We ran RPBE ΔSCF on r2SCAN+rVV10 geometries on a surface Cu atom (bonded to 9 Cu, and to N of the adsorbate; 0.2 Å above the adsorbate-free surface's top heavy atom) beside intact adsorbed Ge(NMe2)4 on bare Cu(111) (coverage 1.14 per nm²) (remark: its lab check passed, but had no case like this) and found that its core-level Cu 2p3/2 binding energy (from the Fermi level, calibrated to one measured line) is 932.42 eV and its core-level Cu 2p3/2 binding-energy shift (relative to the substrate's own line) is -0.39 eV.
We ran r2SCAN on HSE06 geometries on a Rh interstitial (Rh$_{\mathrm{i}}$) in β-Si$_3$N$_4$ (charge -2, spin 1/2, about C3h symmetry, nucleus: N with 3 Si at 1.73 to 1.74 Å, 6.0 Å from the atom with the most spin, mean of 6 alike) (remark: this charge is never the stable one) and found that its quadrupole coupling eQVzz/h of ¹⁴N is -2.34 MHz and its net spin on the atom (in its Voronoi cell) is 0.003 electrons.